First-principles data

We ran HISS on an As vacancy near the interface of Al0.25Ga0.75As strained in-plane to the GaAs(001) lattice (at a depth of 5.0 Å in the Al0.25Ga0.75As from interface 1, with 1 Al + 3 Ga as nearest neighbors) (remark: one site in one model; one charge is only metastable; the same calculation in HSE06 missed its lab check) and found that its transition level above valence band of GaAs (+2/+1) is -0.04 eV.